Within r2SCAN meta-GGA, LaMg5Cu2 (Immm) is found to have an average La Bader charge of 1.36 e, an average Mg Bader charge of 1.05 e and an average Cu Bader charge of -3.31 e.